Simulation summary

Q: What does PET-OMat-S (machine-learned potential) give for TiTaSiGe (No. 47) (-1.5% equibiaxial strain in (001))?
A: The total energy per atom referenced to zero strain is 3.178 meV/atom and the mean in-plane normal stress in the tension-positive convention is -2.095 GPa.

Task: estimate the PET-MAD-S 1.6 (machine-learned potential) result for Ba2BiTaO6 (No. 148) ((0001)-plane biaxial strain: +2%, cell clamped out of plane).
Answer: total energy per atom referenced to zero strain 11.74 meV/atom and mean in-plane normal stress in the tension-positive convention 5.705 GPa

Q: What does LDA give for Al2NP (No. 156) ((10-10)-plane biaxial strain: +2.4%, cell clamped out of plane)?
A: The total energy per atom referenced to zero strain is 14.51 meV/atom and the mean in-plane normal stress in the tension-positive convention is 6.338 GPa.

Task: estimate the PET-MAD-S 1.6 (machine-learned potential) result for breithauptite (NiSb) (No. 194) (-1% equibiaxial strain in (0001)).
Answer: total energy per atom referenced to zero strain 1.849 meV/atom and mean in-plane normal stress in the tension-positive convention -1.756 GPa

Task: estimate the r²SCAN result for a sheet of AlI3 (+2% biaxial strain in its plane).
Answer: total energy per atom referenced to zero strain 4.998 meV/atom and avg. in-plane σ_2D (tension > 0) 0.736 N/m

Q: What does PET-MAD-S 1.6 (machine-learned potential) give for PdZnAl6 (No. 47) (uniaxially strained by -2% along [100])?
A: The total energy per atom referenced to zero strain is 1.842 meV/atom and the uniaxial stress (+ tensile, − compressive) is -2.033 GPa.

Task: estimate the r2SCAN+D3(BJ) result for Na4SeSO8 (No. 22) (uniaxially strained by -2.4% along [100]).
Answer: total energy per atom referenced to zero strain 1.727 meV/atom and uniaxial stress (+ tensile, − compressive) -1.825 GPa

Task: estimate the PET-OMat-S (machine-learned potential) result for BaCaNb2O6 (No. 123) (-2% equibiaxial strain in (001)).
Answer: total energy per atom referenced to zero strain 13.25 meV/atom and mean in-plane normal stress in the tension-positive convention -7.947 GPa

Q: What does GGA-PBE give for Ru4Ge3Si (R3) (-1.5% biaxial strain in the (0001) plane, other dimensions held)?
A: The total energy per atom referenced to zero strain is 9.560 meV/atom and the mean in-plane normal stress in the tension-positive convention is -7.157 GPa.

Task: estimate the GFN1-xTB (tight binding) result for ZrTi3O8 (C222) (+1% uniaxial strain along [001]).
Answer: total energy per atom referenced to zero strain 0.532 meV/atom and uniaxial stress (+ tensile, − compressive) 1.575 GPa

Task: estimate the GGA-PBE result for BaPbHf2O6 (No. 25) (uniaxially strained by +2.4% along [001]).
Answer: total energy per atom referenced to zero strain 4.642 meV/atom and uniaxial stress (+ tensile, − compressive) 3.808 GPa

Q: What does SevenNet-0 (machine-learned potential) give for Cs2LiSbI6 (No. 225) (-0.75% equibiaxial strain in (001))?
A: The total energy per atom referenced to zero strain is 0.318 meV/atom and the mean in-plane normal stress in the tension-positive convention is -0.160 GPa.

Task: estimate the non-SCC DFTB (tight binding) result for beta-quartz SiO2 (+1% uniaxial deformation along [0001], cell otherwise fixed).
Answer: total energy per atom referenced to zero strain 0.859 meV/atom and uniaxial stress (+ tensile, − compressive) 2.107 GPa

Task: estimate the PET-OMat-S (machine-learned potential) result for HfTiTa2Nb2C6 (No. 156) (+2.4% uniaxial deformation along [0001], cell otherwise fixed).
Answer: total energy per atom referenced to zero strain 9.224 meV/atom and uniaxial stress (+ tensile, − compressive) 10.70 GPa

Task: estimate the CHGNet 0.3.0 (machine-learned potential) result for Mn2AlB2 MAB phase (uniaxially strained by -1.2% along [100]).
Answer: total energy per atom referenced to zero strain 0.796 meV/atom and uniaxial stress (+ tensile, − compressive) -2.328 GPa

Q: What does GGA-PBEsol give for Ba2TiSnO6 (No. 25) ((010)-plane biaxial strain: +1%, cell clamped out of plane)?
A: The total energy per atom referenced to zero strain is 2.376 meV/atom and the mean in-plane normal stress in the tension-positive convention is 3.107 GPa.